Simulation summary

Nb2WSi6 in C222, no. 21 was studied in PET-OMAD-S (machine-learned potential), where its heat of formation equals -0.56 eV/atom.
Within vdW-DF2, ordered Na2AlScTe2.5Se1.5 in Cm, no. 8 (remark: doubtful: it includes the strain energy of another functional's geometry) is found to have a heat of formation of -1.03 eV/atom.